First-principles data

crystal  system  functional  remark  result
amorphous ternary oxide containing indium and zinc in a mole ratio of 5 to 1  In atom (bonded to 5 O; 3.51 Å from the defect) at interstitial H (charge -1; as H on metal; nearest metals In at 1.8 Å, In at 1.9 Å, In at 3.0 Å, In at 3.5 Å and Zn at 3.6 Å)  HSE06 on r2SCAN geometries  such values missed their lab check, which had only other elements; a learned potential made the glass; usually not the lowest form at this charge  ¹¹⁵In NQCC (C_Q) 238 MHz
amorphous InGaZnO_x (In/Ga/Zn molar ratio 3/2/1)  In atom (bonded to 5 O; 3.30 Å from the defect) at interstitial H (charge -1; as H on metal; nearest metals Zn at 1.7 Å, In at 1.8 Å, In at 2.6 Å, In at 3.3 Å and Ga at 3.7 Å)  LAK on r2SCAN geometries  such values missed their lab check, which had only other elements; a learned potential made the glass; usually not the lowest form at this charge  ¹¹⁵In NQCC (C_Q) -191 MHz
amorphous InGaZnO_x (In/Ga/Zn molar ratio 2/3/1)  In atom (bonded to 5 O at 2.09 to 2.17 Å), quenched sample no. 8, free of defects  r2SCAN  such values missed their lab check, which had only other elements; a learned potential made the glass  ¹¹⁵In NQCC (C_Q) 123 MHz; electric-field-gradient (EFG) asymmetry η 0.67
amorphous In-Ga-Zn oxide (In:Ga:Zn = 2:1:2)  In atom (bonded to 5 O at 2.06 to 2.35 Å), defect-free, quenched sample 5  r2SCAN  such values missed their lab check, which had only other elements; a learned potential made the glass  ¹¹⁵In NQCC (C_Q) -226 MHz; electric-field-gradient (EFG) asymmetry η 0.19
amorphous InGaZnO_x (In/Ga/Zn molar ratio 4/1/1)  In atom (bonded to 6 O at 2.08 to 2.39 Å), quenched sample no. 5, free of defects  r2SCAN  such values missed their lab check, which had only other elements; a learned potential made the glass  ¹¹⁵In NQCC (C_Q) 185 MHz; electric-field-gradient (EFG) asymmetry η 0.35
amorphous ternary oxide containing indium and zinc in a mole ratio of 1 to 1  In atom (bonded to 6 O; 2.72 Å from the defect) at an O vacancy holding two H (charge +2; as one H on metal and a hydroxyl; the missing O was bonded to 3 In and 1 Zn; nearest metals Zn at 1.8 Å, In at 2.2 Å, In at 2.3 Å, In at 2.8 Å and In at 3.0 Å)  HSE06 on r2SCAN geometries  such values missed their lab check, which had only other elements; a learned potential made the glass  ¹¹⁵In NQCC (C_Q) -180 MHz
amorphous ternary oxide containing indium and zinc in a mole ratio of 2 to 1  In atom (bonded to 5 O at 2.13 to 2.22 Å), quenched sample no. 3, free of defects  HSE06 on r2SCAN geometries  such values missed their lab check, which had only other elements; a learned potential made the glass; the sign means little, as η is near 1  ¹¹⁵In NQCC (C_Q) -152 MHz
In2O3 (amorphous)  In atom (bonded to 5 O at 2.08 to 2.21 Å), quenched sample no. 6, free of defects  HSE06 on r2SCAN geometries  such values missed their lab check, which had only other elements; a learned potential made the glass; the sign means little, as η is near 1  ¹¹⁵In NQCC (C_Q) -112 MHz